Calculated properties

- Rb2AuCuTe2, (100) film, about 8 Å thick (on the ordered crystal's own axes), with Tl for the outermost Rb: r2SCAN electron affinity 3.98 eV
- LaTlI (P-3m1), sheet, 2 layers: LDA electron affinity 3.97 eV
- Zr3S3Se2Te (#8), 2D sheet, 1 layer thick: LDA (remark: doubtful) electron affinity 5.20 eV
- MgCd2SSe2 (Immm), (100) surface, 7.8 Å film: TPSS electron affinity 4.56 eV